DFT results

Ag$_{2}$Sr$_{2}$S$_{2}$Se in #12 / r2SCAN (remark: doubtful) / hole mass (harmonic mean over directions) 0.455 m_e
SrLu2S2H4 in I4/mmm / PBEsol / volume 14.1 Å³ per atom
Na$_{4}$Cl$_{3}$Br in #221 / DD-r2SCANH / calculated band gap 8.40 eV
HfBi$_{2}$PbO$_{6}$ in #146 / PBEsol / lowest optical phonon at the zone centre (negative if imaginary) 74.36 cm⁻¹ / mean electronic relative permittivity 6.642 / long-wavelength refractive index (mean over directions) 2.577 / birefringence (extraordinary less ordinary index) -0.110
Ga$_{4}$In$_{3}$NAs$_{6}$ in #8 / HSE06 / formation energy -0.30 eV per atom
AuPd$_{4}$ in #71, +1.5% equibiaxial strain in (010), other strain components zero / PBEsol / lowest optical phonon at the zone centre (negative if imaginary) 65.01 cm⁻¹
TeCl3 in Cm / LDA (remark: without LO-TO splitting) / highest zone-center phonon 308 cm⁻¹
Ba2SrNBi in P4/mmm / PBEsol / elastic constant C44 34.20 GPa / Poisson's ratio (Hill average) 0.212 / longitudinal speed of sound in a polycrystal 3.604 km/s / transverse speed of sound in a polycrystal 2.178 km/s / elastic Debye temperature 227.8 K
Ir$_{5}$Si in #65 / r2SCAN / elastic Debye temperature 375.2 K
ZnCaSi$_{2}$ in #166, lattice fixed to that of CaZnGa$_{2}$ / HSE06 / density of states within about 0.2 eV of the Fermi level 0.384 states/eV per atom / mean Fermi velocity 6.616 10⁵ m/s
barium tin fluoride (BaSnF6) in R-3m, No. 166, [11-20] axis strained uniaxially by -1% / r2SCAN+SOC / calculated band gap 6.12 eV
AlTaZrC in #187 / r2SCAN / resistivity from phonons at 300 K (in the basal plane) 34.62 μΩ cm / resistivity from phonons at 300 K (along c) 55.14 μΩ cm / electron-phonon coupling constant λ 0.517 / electrons' mean free path at 300 K 5.436 nm